Computed values

Ga<sub>2</sub>Cu<sub>2</sub>SSe<sub>3</sub> [C2, No. 5]; r2SCAN meta-GGA; bulk modulus: 73 GPa
NiSiP<sub>2</sub> [P-4m2, No. 115]; HSE06 hybrid DFT; density of states within about 0.2 eV of the Fermi level: 0.280 states/eV per atom; mean Fermi velocity: 6.450 10⁵ m/s
RhZrAs [F-43m, No. 216]; PET-OMat-S (machine-learned potential) (remark: without LO-TO splitting); top optical phonon: 216 cm⁻¹
Cu<sub>2</sub>Li<sub>2</sub>SeTe [P-6m2, No. 187]; PET-MAD-S 1.6 (machine-learned potential) (remark: without LO-TO splitting); top optical phonon: 280 cm⁻¹
D022 Al<sub>3</sub>V, (110)-plane biaxial strain: +1%, cell clamped out of plane; DFT-LDA (remark: without LO-TO splitting); top optical phonon: 396 cm⁻¹
ZnRhMg [Amm2, No. 38], (100)-plane biaxial strain: +3%, cell clamped out of plane; r2SCAN+rVV10; density of states within about 0.2 eV of the Fermi level: 0.254 states/eV per atom
RuHf<sub>3</sub>CN<sub>3</sub> [Pm-3m, No. 221], in the Hf<sub>3</sub>ZrCN<sub>3</sub> lattice; DFT (PBEsol); density of states within about 0.2 eV of the Fermi level: 0.443 states/eV per atom; largest spin moment on one atom: 0.000 μB
AlTa<sub>5</sub> [Cmmm, No. 65]; MS-PBEl; energy of formation: -0.06 eV per atom
ecandrewsite (TiZnO<sub>3</sub>), (0001)-plane biaxial strain: +2.4%, cell clamped out of plane; LDA+U; energy relative to the unstrained cell: 18.93 meV/atom; mean in-plane stress, positive in tension: 11.83 GPa
InSc<sub>2</sub>Te [R3m, No. 160]; MACE-MPA-0 (machine-learned potential); bulk modulus: 57 GPa
AlAg<sub>2</sub>KF<sub>6</sub> [Fm-3m, No. 225]; HSE06 hybrid DFT; density: 4.309 g/cm³; mean distance to the nearest neighbour: 2.109 Å; lattice constant a: 8.481 Å; mean distance from the K site to its 6 nearest neighbours: 2.438 Å
CoFe<sub>2</sub>Rh<sub>6</sub>Zr<sub>3</sub> [C2/m, No. 12]; BEEF-vdW (remark: not the ground state); density of states within about 0.4 eV of the Fermi level: 1.028 states/eV per atom; spin polarisation near the Fermi level: -45.80 %; largest spin moment on one atom: 2.949 μB